DFT results

crystal & space group & method & result & measured \\
\hline
CoO & P63/mmc & r2SCAN+U & density ρ 6.42 g/cm^3; decomposition energy (negative if stable) 22 meV per atom & CoO (cubic, Fm-3m): density 6.45 g/cm³ (298 K) \\
LaSc3 & P63/mmc & GGA-PBE & density ρ 4.09 g/cm^3; decomposition energy (negative if stable) 67 meV per atom; cohesive energy (E$_{coh}$) 4.08 eV atom⁻¹; total DOS at the Fermi energy 2.16 per eV per atom & - \\
HfEuN$_{2}$ & Fd$\bar{3}$m & r²SCAN & density ρ 10.92 g/cm^3; decomposition energy (negative if stable) 30 meV per atom; cohesive energy (E$_{coh}$) 6.26 eV atom⁻¹; total DOS at the Fermi energy 0.52 per eV per atom & - \\
NiTa2Te2 & P2/m & GGA-PBE & density ρ 7.87 g/cm^3; decomposition energy (negative if stable) 105 meV per atom; cohesive energy (E$_{coh}$) 5.43 eV atom⁻¹; total DOS at the Fermi energy 0.89 per eV per atom & - \\
CuCrS2 & R3m & r²SCAN & density ρ 4.57 g/cm^3; decomposition energy (negative if stable) 10 meV per atom; cohesive energy (E$_{coh}$) 4.09 eV atom⁻¹ & - \\
NaHF$_{5}$B & P$\bar{1}$ & r²SCAN & density ρ 2.52 g/cm^3; decomposition energy (negative if stable) 6 meV per atom; cohesive energy (E$_{coh}$) 4.54 eV atom⁻¹ & - \\
CsFe(SO4)2 & P-3 & r²SCAN & density ρ 3.43 g/cm^3; decomposition energy (negative if stable) -42 meV per atom; cohesive energy (E$_{coh}$) 4.54 eV atom⁻¹ & - \\
CaNi3ZnIn & #189 & r²SCAN & density ρ 6.85 g/cm^3; cohesive energy (E$_{coh}$) 3.56 eV atom⁻¹; total DOS at the Fermi energy 0.483 per eV per atom & - \\
Li4TeCl2 & I41/a & GGA-PBE & density ρ 2.58 g/cm^3; decomposition energy (negative if stable) 65 meV per atom; cohesive energy (E$_{coh}$) 3.13 eV atom⁻¹ & - \\
NiCo$_{2}$Ti & P4/mmm & r²SCAN & density ρ 8.06 g/cm^3; decomposition energy (negative if stable) 20 meV per atom; cohesive energy (E$_{coh}$) 4.97 eV atom⁻¹; total DOS at the Fermi energy 0.53 per eV per atom & - \\
Mn$_{4}$ZnO$_{5}$ & I$\bar{4}$ & r2SCAN+U & density ρ 4.68 g/cm^3; decomposition energy (negative if stable) 14 meV per atom & - \\
IrSbTe & P2$_{1}$3 & r²SCAN & density ρ 10.94 g/cm^3; decomposition energy (negative if stable) -89 meV per atom; cohesive energy (E$_{coh}$) 4.46 eV atom⁻¹ & density 11.2 g/cm³ (pyrite type, 298 K, ordered, X-ray density) \\
RbFeSBr2 & #63 & r2SCAN+rVV10 & density ρ 3.66 g/cm^3; decomposition energy (negative if stable) 44 meV per atom; cohesive energy (E$_{coh}$) 3.51 eV atom⁻¹ & - \\
CoRuP & P4/nmm & r2SCAN+rVV10 & density ρ 8.44 g/cm^3; decomposition energy (negative if stable) 158 meV per atom; cohesive energy (E$_{coh}$) 5.43 eV atom⁻¹; total DOS at the Fermi energy 0.81 per eV per atom & - \\
Li2CuGa & P4/nmm & r²SCAN & density ρ 4.42 g/cm^3; decomposition energy (negative if stable) 92 meV per atom; cohesive energy (E$_{coh}$) 2.63 eV atom⁻¹ & - \\
ScNi$_{2}$LiO$_{4}$ & Cmmm & r²SCAN & density ρ 5.17 g/cm^3; decomposition energy (negative if stable) 29 meV per atom; cohesive energy (E$_{coh}$) 5.46 eV atom⁻¹ & - \\